First-principles data

Al3BiC3 (R-3m, #166), randomly mixed alloy
functional: r2SCAN
remark: The cell didn't keep the structure that is given, since its atoms moved up to 1.6 Å from their sites, so its values are those of a distorted form
formation energy from the elements: 0.36 eV/atom

VOF3 (P2_1/c, #14), native F interstitial
functional: r2SCAN+rVV10 with HSE06 band edges
number of unpaired electrons (q = +1): 0.00
number of unpaired electrons (q = 0): 1
number of unpaired electrons (q = -1): 0.00